* the reaction Si3H8* → SiH3SiH2* + SiH3* on Co/Si-terminated CoSi(100) precovered with 8.5 Cl per nm², 1.17 nm² cell: RPBE//rev-vdW-DF2 (remark: the surface itself rearranges; the layer rearranges into a higher form than its reference, and a lower one may exist; no saddle, and the path may rise further; the top lies below the separated reactants or products) peak energy of the proposed pathway relative to the adsorbed products at infinite separation -0.09 eV
* the reaction O3* → O2* + O* on Ru(10-15) precovered with 0.6 cymene per nm², 1.69 nm² cell, cymene: p-cymene: RPBE//rev-vdW-DF2 (remark: an adsorbed state may be short-lived; it may split as it lands; the search may have missed a lower arrangement of the layer; no saddle, as the path falls straight to the products; a reactant or product has no intact minimum) peak energy of the proposed pathway relative to the adsorbed products at infinite separation 3.87 eV
* reaction BH<sub>3</sub>* → BH<sub>2</sub>* + H* on Ir(211) precovered with 1.6 hfac per nm², 1.82 nm² cell, hfac: hexafluoroacetylacetonate: r2SCAN+rVV10//rev-vdW-DF2 (remark: the same calculation in rev-vdW-DF2 missed its lab check on clean surfaces' barriers; an adsorbed state may be short-lived; no saddle, as the path falls straight to the products; a reactant or product has no intact minimum; further bonds break past the saddle) peak energy of the proposed pathway relative to the adsorbed products at infinite separation 0.14 eV
* dissociation of adsorbed Si<sub>3</sub>H<sub>8</sub> into adsorbed SiH<sub>3</sub>SiH<sub>2</sub> and SiH<sub>3</sub> on the Si-terminated (112) surface of tetragonal WSi<sub>2</sub> carrying 9.6 CO per nm², lateral cell area: 1.24 nm²: optB88-vdW//rev-vdW-DF2 (remark: the same calculation in rev-vdW-DF2 missed its lab check on clean surfaces' barriers; the surface itself rearranges; the layer rearranges into a lower form than its reference; an adsorbed state may be short-lived; the layer has a lower arrangement that the search missed; counts from the reactant's rearranged layer; the search may have missed a lower arrangement of the layer; may include a further rebuilding of the surface; the layer is metastable; a lower path may have been missed; no saddle, and the path may rise further) peak energy of the proposed pathway relative to the adsorbed products at infinite separation 3.13 eV
* SiH<sub>3</sub>CH<sub>3</sub>(ads) → SiH<sub>2</sub>CH<sub>3</sub>(ads) + H(ads) on TaSi<sub>2</sub>(10-12) (Si termination, I precoverage 6.5 nm⁻²), lateral cell area: 1.53 nm²: rev-vdW-DF2 (remark: this method missed its lab check on clean surfaces' barriers; an adsorbed state may be short-lived; the surface itself rearranges; the barrier may be far too high, as the path may not begin at the reactant's lowest pose; the layer rearranges into a higher form than its reference, and a lower one may exist; the search may have missed a lower arrangement of the layer; the barrier may be far too high, as the top wasn't joined to the reactant; getting through the layer probably has a higher barrier; no saddle, as the path falls straight to the products) peak energy of the proposed pathway relative to the adsorbed products at infinite separation 0.64 eV
* *SiH<sub>4</sub> → *SiH<sub>3</sub> + *H on Rh(211) predosed with chlorine to 5.6 atoms nm⁻², lateral cell area: 1.07 nm²: rev-vdW-DF2 (remark: this method missed its lab check on clean surfaces' barriers; an adsorbed state may be short-lived; no saddle, as the path falls straight to the products; the top lies below the separated reactants or products) peak energy of the proposed pathway relative to the adsorbed products at infinite separation 2.23 eV